formula, symmetry, case, method, remark, result
Ti3Mo2Co, "P4/mmm, No. 123", -, PBEsol, -, ΔHf -0.19 eV atom⁻¹
Ni2TlSe2, I4/mmm, "(101) surface, 11.0 Å film", LDA, doubtful: it includes the strain energy of another functional's geometry, γ_surf 0.68 J/m^2